At the HSE level, CdTaSbO6 [#149] shows a theoretical direct gap E_g^dir of 4.54 eV, a density ρ of 7.29 g cm⁻³ and an energy above the convex hull of competing phases of 54 meV atom⁻¹. At the Boltzmann equation in r2SCAN level, Ca3Bi2Ge3O12 [Ia-3d] (temperature: 300) shows an average lattice thermal conductivity at room temperature (r2SCAN) of 1.61 W/(m·K), a minimum principal component of κ_ph(300 K) from the BTE at the r²SCAN level of 1.61 W/(m·K), a max/min LTC anisotropy at room temperature (DFT-r2SCAN + BTE) of 1.00, a mean relative spectral width of the phonon modes at room temperature from Boltzmann transport theory at the r²SCAN level of 4.6 % and a fractional contribution of intermode tunnelling to κ_ph at room temperature from the phonon Boltzmann equation in r2SCAN of 52 %. At the r2SCAN+rVV10 level, TlPbSCl [Cmcm] shows a formation energy from the elements of -0.91 eV/atom. According to r²SCAN, LaZnSn [#186] has a density ρ of 6.76 g cm⁻³ and a total DOS at the Fermi energy of 0.644 per eV per atom.